{"compound": "structurally distorted (100)-oriented cubic TaN with a bare surface", "system": "F atom (bonded to Ta of the surface) of reacted HF (split into F (on Ta) and H (on Ta)), surface concentration Γ = 0.65 nm⁻²", "method": "r2SCAN+rVV10", "remark": "the thin slab distorts; the surface is metastable, as it has a lower form; other products may be lower", "bond length F-Ta (to the surface) [Å]": 1.90, "height above the adsorbate-free surface's top heavy atom [Å]": 1.4}